formula & space group & method & result \\
\hline
Mg$_{2}$Cd$_{3}$S$_{4}$Te & R3m & r2SCAN & hole mass (harmonic mean over directions) 0.490 m_e \\
Al$_{7}$P$_{2}$As$_{3}$Sb$_{2}$ & R3m & HISS & calculated band gap 1.23 eV \\
Sr$_{2}$Bi$_{2}$S$_{7}$ & Imma & SevenNet-0 (machine-learned potential) & volume 26.6 Å³ per atom \\
CdZn3O4 & R-3m & HSE06 & energy of formation -1.29 eV per atom \\
TlMgGaI$_{2}$Br$_{4}$ & C2 & DD-r2SCANH & calculated band gap 3.75 eV \\
Y2SbSe & P4/mmm & HSE06 & elastic constant C13 20.41 GPa; elastic constant C33 179.4 GPa; elastic constant C44 30.10 GPa; Poisson's ratio (Hill average) 0.244; longitudinal speed of sound in a polycrystal 4.743 km/s; transverse speed of sound in a polycrystal 2.758 km/s \\
RhPtAl$_{2}$ & I4/mmm & mBEEF & density of states within about 0.2 eV of the Fermi level 0.233 states/eV per atom; mean Fermi velocity 9.429 10⁵ m/s \\
LiLaS2 & R3m & PBEsol & lowest optical phonon at the zone centre (negative if imaginary) 95.44 cm⁻¹ \\